{"formula": "monoclinic Rb2AsSe2", "sg": "P2_1/c", "xc": "HSE06+D3", "calculated band gap [eV]": 2.65}
{"formula": "VCrFeCo3", "sg": "P3m1", "case": "dilute Cu solute", "xc": "DFT (r2SCAN)", "heat of solution of Cu [eV]": 0.35, "heat of solution of Cu at saturation [eV]": 0.35, "change of volume by one atom of Cu [Å³]": -2.1, "excess of the heat at saturation over that from the element [eV]": 0.00}